Simulation summary

* Ca-Pd-Ag compound Ca4Pd2Ag3 in P-3m1, no. 164: DFT-r2SCAN reflectance (450 nm) 49 %, reflectance (550 nm) 70 %, reflectance (633 nm) 70 %, reflectance (650 nm) 70 %
* ordered LaSb0.5P0.5 in R-3m, no. 166: r²SCAN+rVV10 states at the Fermi level per eV per atom of its element (La 5d) 0.073, states at the Fermi level per eV per atom of its element (La 4f) 0.017, states at the Fermi level per eV per atom of its element (Sb 5s) 0.00, states at the Fermi level per eV per atom of its element (Sb 5p) 0.098, states at the Fermi level per eV per atom of its element (P 3p) 0.040
* calcium gold tin germanide CaAu2SnGe in P4/nmm, no. 129: DFT-r2SCAN electrons per atom (filled shells, Ge 4s) 1.6, band centre from the Fermi level (filled shells, Ge 4s) -8.90 eV, electrons per atom (filled shells, Ge 4p) 3.4, band centre from the Fermi level (filled shells, Ge 4p) -3.33 eV
* Zn-In-Ga compound ZnIn4Ga3 in C2/m, no. 12: DFT-r2SCAN formation energy 0.1 eV per atom
* CaGa2As2 in P63/mmc: DFT-r2SCAN theoretical band gap 0.3 eV
* Pu-Pd-Hg compound PuPd6Hg in P4/mmm, no. 123: DFT-r2SCAN theoretical band gap with spin-orbit coupling 0.00 eV
* Sr-Pd-Bi compound Sr2Pd2Bi in Immm, no. 71: r²SCAN+rVV10 electrons per atom (filled shells, Pd 4d) 9.6, band centre from the Fermi level (filled shells, Pd 4d) -2.65 eV, electrons per atom (filled shells, Bi 6s) 1.8, band centre from the Fermi level (filled shells, Bi 6s) -11.10 eV, electrons per atom (filled shells, Bi 6p) 4.2, band centre from the Fermi level (filled shells, Bi 6p) -2.58 eV
* potassium zirconium tungsten oxide K2ZrW3O12 in R-3m, no. 166: DFT-r2SCAN volume 16 Å³ per atom
* Ti-Ni-In compound TiNi2In5 in I4/mmm, no. 139: DFT-r2SCAN mean Bader charge (Ti) 1.05 e, mean Bader charge (Ni) -0.38 e, mean Bader charge (In) -0.06 e
* lanthanum silicide La4Si7 in C222_1, no. 20: DFT-r2SCAN formation energy -0.7 eV per atom
* Ti-Ta-Nb compound Ti4TaNb2 in P-1, no. 2: DFT-r2SCAN absorption of a small sphere in water (400 to 700 nm) 15 μm²/μm³, absorption of a small sphere in water (700 to 1350 nm) 4.3 μm²/μm³
* ScIrBi in F-43m: DFT-r2SCAN states at Fermi level with spin-orbit coupling 0.81 per eV per atom
* copper zinc gallium fluoride CuZnGaF6 in P-31c, no. 163: DFT-r2SCAN states at the Fermi level per eV per atom of its element (Cu 3d) 0.40, states at the Fermi level per eV per atom of its element (Zn 3d) 0.00, states at the Fermi level per eV per atom of its element (Ga 4s) 0.001, states at the Fermi level per eV per atom of its element (Ga 4p) 0.001, states at the Fermi level per eV per atom of its element (F 2p) 0.003
* LaCo3Zn2 in P6/mmm: DFT-r2SCAN site moments (La) -0.17 μB, site moments (Co) 1.71 μB
* niobium zinc carbide Nb4ZnC2 in Cmcm, no. 63: DFT-r2SCAN states at the Fermi level per eV per atom of its element (Nb 4d) 0.64, states at the Fermi level per eV per atom of its element (Zn 3d) 0.031, states at the Fermi level per eV per atom of its element (C 2p) 0.062
* sodium calcium tungsten oxide Na3Ca2WO6 in C2/m, no. 12: r²SCAN+U net magnetic moment 0.0 μB per atom
* Zr-Ta-Sn compound ZrTaSn in P4/nmm, no. 129: DFT-r2SCAN volume 21 Å³ per atom
* Zr-Ga-Sn compound Zr6GaSn2 in P-62m, no. 189: DFT-r2SCAN mean Bader charge (Zr) 0.96 e, mean Bader charge (Ga) -2.08 e, mean Bader charge (Sn) -1.85 e
* Ti-Co-Ni-Ga compound TiCoNiGa in F-43m, no. 216: DFT-r2SCAN log moment slope with log volume 0.43, hydrostatic bulk modulus 179 GPa
* Ta-V compound Ta7V6 in R-3m, no. 166: DFT-r2SCAN volume 16 Å³ per atom
* thallium chromium vanadium selenide Tl2Cr2VSe6 in C2/m, no. 12: DFT-r2SCAN net magnetic moment 0.7 μB per atom
* strontium nickel carbide SrNi4C in P6/mmm, no. 191: DFT-r2SCAN nearest neighbours (Ni–C) 1.96 Å, nearest neighbours (Ni–Ni) 2.53 Å, nearest neighbours (Sr–Ni) 2.87 Å
* zirconium copper silicide Zr2Cu2Si3 in Cmcm, no. 63: DFT-r2SCAN volume 15 Å³ per atom
* Ba3MgGe2O8 in P-3m1, no. 164: DFT-r2SCAN electron mass (in the ab plane) 0.41 m_e, electron mass (along c) 0.40 m_e
* silver scandium hafnium sulfide Ag2Sc2HfS6 in P-31m, no. 162: DFT-r2SCAN distance to the next valence band 0.00 eV
* PdPt2Cu in P4/mmm: DFT-r2SCAN states at the Fermi level per eV per atom of its element (Pd 4d) 1.64, states at the Fermi level per eV per atom of its element (Pt 5d) 1.49, states at the Fermi level per eV per atom of its element (Cu 3d) 0.58
* europium cobalt phosphide Eu2Co12P7 in P-6, no. 174: DFT-r2SCAN (remark: metallic, and in good metals electrons carry most of the heat) bulk over shear modulus 1.70, longitudinal sound speed 6.37 km/s, transverse sound speed 3.66 km/s, mean sound speed 4.07 km/s, Debye temperature 528 K, minimum lattice thermal conductivity 1.4 W/(m K)
* BaU2S5 in P21/c: DFT-r2SCAN energy above hull 0.0 meV/atom, cohesive energy 5.51 eV/atom, density 6.69 g/cm³, formation energy with spin-orbit coupling -2.042 eV/atom
* zinc aluminum chromium sulfide ZnAlCrS4 in Imma, no. 74: DFT-r2SCAN electron density of states mass 1.3 m_e, effective density of conduction states at 300 K 3.7e+19 per cm³, distance to the next conduction band of its spin 0.00 eV, hole mass 1.1 m_e, hole density of states mass 1.2 m_e, effective density of valence states at 300 K 3.4e+19 per cm³
* C20H36N4O4P2S4 in P-1, no. 2: r²SCAN+rVV10 electrons per atom (filled shells, O 2p) 4.6, band centre from the valence band top (filled shells, O 2p) -5.22 eV, electrons per atom (filled shells, N 2p) 3.6, band centre from the valence band top (filled shells, N 2p) -6.15 eV, electrons per atom (filled shells, S 3p) 4.5, band centre from the valence band top (filled shells, S 3p) -1.65 eV
* chromium nickel boride Cr2NiB2 in P4/mbm, no. 127: DFT-r2SCAN largest spin moment within a sphere 1.80 μB, best other order less best altermagnet -57 meV per magnetic atom
* Zn-Ga-Al compound Zn3Ga2Al3 in Cmcm, no. 63: DFT-r2SCAN states at the Fermi level per eV per atom of its element (Zn 3d) 0.013, states at the Fermi level per eV per atom of its element (Ga 4s) 0.099, states at the Fermi level per eV per atom of its element (Ga 4p) 0.26, states at the Fermi level per eV per atom of its element (Al 3p) 0.30